Computed values

An O atom (bonded to 1 In, 1 Ga and 2 Zn; 2.75 Å from the defect) at interstitial H (charge +1; as a hydroxyl; nearest metals Ga at 2.4 Å, Zn at 2.4 Å, Zn at 2.5 Å, Zn at 2.8 Å and Ga at 2.9 Å) in InGaZnO4 in the amorphous state was studied in DFT-r2SCAN (remark: such values missed their lab check; a learned potential made the glass), where its NQCC C_Q for ¹⁷O equals 2.16 MHz and its electric field gradient asymmetry parameter equals 0.56.